DFT results

Q: What does DFT (LDA) give for AuCuFePt in I-4m2?
A: The ΔHf is 0.00 eV per atom.

Task: estimate the rSCAN result for Ca2In4O9Sr in R32 (remark: doubtful: it includes the strain energy of another functional's geometry).
Answer: ΔHf -2.30 eV per atom

Task: estimate the RPA@PBEsol result for Al2CTi6 in Fm-3m (remark: doubtful: it includes the strain energy of another functional's geometry).
Answer: ΔHf -0.43 eV per atom

Task: estimate the DFT-PBEsol result for Cu2O5Sr3 in Immm.
Answer: ΔHf -2.03 eV per atom

Task: estimate the optPBE-vdW result for Al2Mg4Y3 in C2/m.
Answer: ΔHf -0.24 eV per atom

Task: estimate the DFT-PBEsol result for Sr3Ca3Zn2 in Pmm2.
Answer: ΔHf -0.08 eV per atom

Q: What does DFT (LDA) give for Br2H2Hf2SeTe in Pm (remark: doubtful: it includes the strain energy of another functional's geometry)?
A: The ΔHf is -1.23 eV per atom.

Task: estimate the MS2 result for Pb7Se3Te4 in R3m (remark: doubtful: it includes the strain energy of another functional's geometry).
Answer: ΔHf -0.43 eV per atom

Q: What does PET-OMat-S (machine-learned potential) give for As4GeHg2Si in Fmm2?
A: The ΔHf is 0.08 eV per atom.

Q: What does DFT-r2SCAN give for HgIn3Sr in I4mm?
A: The ΔHf is -0.43 eV per atom.

Task: estimate the DFT-r2SCAN result for Ag2BaMgO8P2 in P-3.
Answer: ΔHf -2.38 eV per atom

Q: What does r2SCAN+SOC give for AlSbSeZn in R3m?
A: The ΔHf is -0.53 eV per atom.

Q: What does DFT-PBEsol give for NaCl-type HgS?
A: The ΔHf is -0.06 eV per atom.
As measured, HgS (phase not stated) has a formation enthalpy of -58.2 kJ/mol (298 K).

Task: estimate the SG4 result for Pt7Cu in Fm-3m.
Answer: ΔHf -0.08 eV per atom

Task: estimate the r2SCAN+rVV10 result for AlC2STi4 in P-6m2 (remark: doubtful: it includes the strain energy of another functional's geometry).
Answer: ΔHf -1.15 eV per atom

Q: What does DFT-HSE06 give for CoCuPt4Ru2 in P4/mmm (remark: doubtful)?
A: The ΔHf is -0.13 eV per atom.

Q: What does PET-OMat-S (machine-learned potential) give for Ga5In3P7Sb in Pm?
A: The ΔHf is -0.25 eV per atom.

Q: What does DFT-r2SCAN give for CaPbP2O8 in C2/c (remark: doubtful: it includes the strain energy of another functional's geometry)?
A: The ΔHf is -2.36 eV per atom.

Q: What does DFT-PBEsol give for Lu2PN2 in I4/mmm?
A: The ΔHf is -0.76 eV per atom.

Task: estimate the DFT-PBEsol result for CdCs2Se2 in Ibam.
Answer: ΔHf -1.02 eV per atom

Task: estimate the MACE-MPA-0 (machine-learned potential) result for EuSb2Zn2 in P-3m1.
Answer: ΔHf -0.50 eV per atom

Task: estimate the SCAN result for NiSn3Sr in I4mm (remark: doubtful: it includes the strain energy of another functional's geometry).
Answer: ΔHf -0.49 eV per atom

Task: estimate the PET-OMat-S (machine-learned potential) result for AlFeOsTi in F-43m.
Answer: ΔHf -0.52 eV per atom

Task: estimate the DFT-PBEsol result for Hg8Se3Te5 in P3m1.
Answer: ΔHf -0.18 eV per atom

Q: What does AM05 give for As4Cd2GeSn in Ama2 (remark: doubtful: it includes the strain energy of another functional's geometry)?
A: The ΔHf is 0.00 eV per atom.

Q: What does DFT (LDA) give for Al2Au6IrNi3 in P3m1 (remark: doubtful: it includes the strain energy of another functional's geometry)?
A: The ΔHf is 0.02 eV per atom.

Q: What does DFT (LDA) give for Mo2NbS4Se2 in P3m1 (remark: doubtful: it includes the strain energy of another functional's geometry)?
A: The ΔHf is -0.97 eV per atom.

Task: estimate the r2SCAN+rVV10 result for At2Zn in I-42d (remark: doubtful: it includes the strain energy of another functional's geometry).
Answer: ΔHf -0.71 eV per atom

Q: What does MACE-MPA-0 (machine-learned potential) give for ScZr7 in Immm?
A: The ΔHf is 0.02 eV per atom.

Q: What does rVV10 give for C4H12F4O2Te2Sn2 in P-1?
A: The ΔHf is -0.75 eV per atom.

Task: estimate the MACE-MPA-0 (machine-learned potential) result for Au3Sn in Fm-3m.
Answer: ΔHf -0.04 eV per atom

Q: What does DFT-PBEsol give for Co2Cu3 in R-3m?
A: The ΔHf is 0.05 eV per atom.